According to PBEsol, In substituting for W (6-fold site) in W5Si3 [C2/c] (1 in 20) has a substitution energy E_sub of 3.0 eV.